{"compound": "Mn2 O6 Sn1 Zn1", "space_group": "R3", "method": "r2SCAN+U", "electron effective mass [m_e]": 1.20}
{"compound": "Be2 F8 Mo1 Rb1", "space_group": "R-3", "method": "r2SCAN+U", "electron effective mass [m_e]": 45.00}
{"compound": "monoclinic double perovskite strontium gadolinium tantalate", "method": "r2SCAN", "electron effective mass [m_e]": 0.82}
{"compound": "C10H16CoN2O4S4", "space_group": "P21/c", "method": "r2SCAN+rVV10", "electron effective mass [m_e]": 23.00}
{"compound": "Ba5SrO6", "space_group": "C2/m", "method": "r2SCAN", "electron effective mass [m_e]": 0.52}
{"compound": "Br3 Cl1 Np1", "space_group": "Pmma", "method": "r2SCAN+rVV10", "electron effective mass [m_e]": 15.00}
{"compound": "C12H8O4", "space_group": "C2/c", "method": "r2SCAN+rVV10", "electron effective mass [m_e]": 2.30}
{"compound": "Ge1 I8 Mn3", "space_group": "R-3m", "method": "r2SCAN+U+rVV10", "electron effective mass [m_e]": 0.49}
{"compound": "La3 Te6 Y1", "space_group": "P21/c", "method": "r2SCAN+rVV10", "electron effective mass [m_e]": 1.20}
{"compound": "LaAsTe", "space_group": "Pnma", "method": "r2SCAN+rVV10", "electron effective mass [m_e]": 0.24}
{"compound": "Al1 Fe1 Mg14 O16", "space_group": "Pmmm", "method": "r2SCAN+U", "electron effective mass [m_e]": 0.38}
{"compound": "Ga1 Rh1 Se3", "space_group": "P21/m", "method": "r2SCAN+rVV10", "electron effective mass [m_e]": 0.79}
{"compound": "N3 O9 Tb1", "space_group": "P21/c", "method": "r2SCAN+rVV10", "electron effective mass [m_e]": 3.80}
{"compound": "Rb2 S3 V1", "space_group": "C2/m", "method": "r2SCAN+rVV10", "electron effective mass [m_e]": 3.30}
{"compound": "Ni1 P1 Rb1 S4", "space_group": "I4/mcm", "method": "r2SCAN+rVV10", "electron effective mass [m_e]": 1.10}
{"compound": "praseodymium(III) formate", "space_group": "R3m", "method": "r2SCAN", "electron effective mass [m_e]": 1.40}